Calculations on the oxidation of Si(GeH3)2F-H (a cluster analogue of SiGe) at its Si-H bond by ethaneperoxoic acid in aqueous media (3 extra explicit H2O, [etchant] = 1 M, multistep oxidation pathway) with PBE0-D3(BJ)/SMD//B3LYP-D4 (remark: this method missed its lab check) yield a ΔG‡ at 25 °C (maximum rise in G from the reactants or any prior minimum) of 76.7 kJ mol⁻¹ and a base-10 logarithm of the per-bond Eyring rate in s⁻¹ at 25 °C and an etchant concentration of 1 mol L⁻¹ of -0.6.

With LC-ωPBE-D3(BJ)/SMD//B3LYP-D4, we obtain for the aqueous cleavage of the Ge-N bond of Ge(OH)3-NHGe(OH)3 (a cluster model of the oxidised surface of a nitride of Ge) by acid hydrolysis with H3O⁺ (3 further explicit waters, etchant at 1 mol/L, associative path) (remark: this method missed its lab check; a lower path may exist) a ΔG‡ at 25 °C (maximum rise in G from the reactants or any prior minimum) of 45.4 kJ mol⁻¹ and a base-10 logarithm of the per-bond Eyring rate in s⁻¹ at 25 °C and an etchant concentration of 1 mol L⁻¹ of 4.8.

With r²SCAN-D4/SMD//B3LYP-D4, we obtain for the breaking of the silicon–silicon bond in SiH2(OH)-Si(GeH3)3 (a molecular model of SiGe) by the HF2⁻ ion in water (3 extra explicit H2O, [etchant] = 1 M, associative pathway) (remark: this method missed its lab check) a ΔG‡ at 25 °C (maximum rise in G from the reactants or any prior minimum) of 54.7 kJ mol⁻¹ and a base-10 logarithm of the per-bond Eyring rate in s⁻¹ at 25 °C and an etchant concentration of 1 mol L⁻¹ of 3.2.

Calculations on In–N bond cleavage in In(OH)2(H2O)-NHIn(OH)2(H2O) (a cluster model of InN) by HCl in aqueous solution (pathway with the new ligand coordinating to the metal first, 3 additional explicit waters, preformed etchant complex at 1 mol/L) with ωB97M-V/SMD//B3LYP-D4 (remark: this method missed its lab check; the metal has fewer neighbors than in many solids, so may react far more easily than its film; the metal may hold too few waters; ωB97M-V's barriers on metals are below measured ones; forms with a further bridge, which can be much lower, were left out) yield a ΔG‡ at 25 °C (maximum rise in G from the reactants or any prior minimum) of 59.4 kJ mol⁻¹ and a common logarithm of the transition-state theory (TST) rate per bond per second with 1 molar pre-associated etchant at 25 °C of 2.4.

Calculations on the aqueous cleavage of the Si-Cl bond of SiCl3-Cl by acid hydrolysis with H3O⁺ (3 further explicit waters, etchant at 1 mol/L, associative path) with ωB97M-V/SMD//B3LYP-D4 (remark: this method missed its lab check; probably too high, as the hydronium must stay beside the bond) yield a ΔG‡ at 25 °C (maximum rise in G from the reactants or any prior minimum) of 80.2 kJ mol⁻¹, a base-10 logarithm of the per-bond Eyring rate in s⁻¹ at 25 °C and an etchant concentration of 1 mol L⁻¹ of -1.3 and a log_10 of the per-bond second-order Eyring rate constant (M⁻¹ s⁻¹) at 25 °C in the dilute limit of -1.3.

With ωB97M-V/C-PCM//B3LYP-D4, we obtain for the aqueous Si(OH)2F-H + H2O reaction (Si-H cleavage) (+3 explicit H2O, pure H2O, associative, not the lowest path found) (remark: this method missed its lab check) a ΔG‡ at 25 °C (maximum rise in G from the reactants or any prior minimum) of 105.4 kJ mol⁻¹.

With r²SCAN-D4/SMD//B3LYP-D4, we obtain for the silicon nitride wet-etch step in which H2O cleaves the Si-N bond of the model cluster Si(NH2)2(OH)-N(SiH3)2 in aqueous solution (+3 explicit H2O, pure H2O, associative, not the lowest path found) (remark: this method missed its lab check; ωB97M-V's Si-N barriers are far below those from measured etch rates) a ΔG‡ at 25 °C (maximum rise in G from the reactants or any prior minimum) of 72.2 kJ mol⁻¹.

Calculations on the aqueous SiH2F-H + H2O reaction (Si-H cleavage) (neat H₂O, associative path, 3 added explicit H₂O) with LC-ωPBE-D3(BJ)/SMD//B3LYP-D4 (remark: this method missed its lab check) yield a ΔG‡ at 25 °C (maximum rise in G from the reactants or any prior minimum) of 70.9 kJ mol⁻¹ and a log10 of the Eyring rate constant per bond (s⁻¹) in pure water at 25 °C of 0.4.

Calculations on the aqueous cleavage of the Si-H bond of Si(SiH3)3-H (a cluster model of silicon) by water (helped by HF) (3 further explicit waters, etchant at 1 mol/L, an alternative to the lowest path found, direct path with no adduct) with DLPNO-CCSD(T)/CBS//B3LYP-D4 plus ωB97M-V/SMD solvation (remark: this method missed its lab check) yield a ΔG‡ at 25 °C (maximum rise in G from the reactants or any prior minimum) of 169.7 kJ mol⁻¹.

Calculations on aqueous Si–N bond cleavage in Si(NH2)2(OH)-NHSiH3 (Si3N4 cluster model) by H2O with the assistance of NH3 (3 extra explicit H2O, [etchant] = 1 M, associative pathway) with r²SCAN-D4/SMD//B3LYP-D4 (remark: this method missed its lab check; ωB97M-V's Si-N barriers are far below those from measured etch rates) yield a ΔG‡ at 25 °C (maximum rise in G from the reactants or any prior minimum) of 44.8 kJ mol⁻¹ and a base-10 logarithm of the per-bond Eyring rate in s⁻¹ at 25 °C and an etchant concentration of 1 mol L⁻¹ of 4.9.

Calculations on the aqueous cleavage of the Ti-N bond of Ti(OOH)(OH)2-NHTi(OH)3 (a cluster model of titanium nitride in peroxide) by F⁻ (3 further explicit waters, etchant at 1 mol/L, a path on which the metal first binds the new group) with ωB97M-V/SMD//B3LYP-D4 (remark: this method missed its lab check; the metal has fewer neighbors than in many solids, so may react far more easily than its film; the metal may hold too few waters; ωB97M-V's barriers on metals are below measured ones; forms with a further bridge, which can be much lower, were left out) yield a ΔG‡ at 25 °C (maximum rise in G from the reactants or any prior minimum) of 33.1 kJ mol⁻¹ and a base-10 logarithm of the per-bond Eyring rate in s⁻¹ at 25 °C and an etchant concentration of 1 mol L⁻¹ of 7.0.

Calculations on Ge–Ge scission by F⁻ in aqueous media (germanium modeled as the GeH(OH)2–GeH3 cluster) (1 M etchant, 3 more waters treated explicitly, associative channel, distinct from the lowest-lying path found) with LC-ωPBE-D3(BJ)/SMD//B3LYP-D4 (remark: this method missed its lab check; ωB97M-V's barriers for Ge and SiGe are far above those from measured etch rates) yield a ΔG‡ at 25 °C (maximum rise in G from the reactants or any prior minimum) of 138.3 kJ mol⁻¹.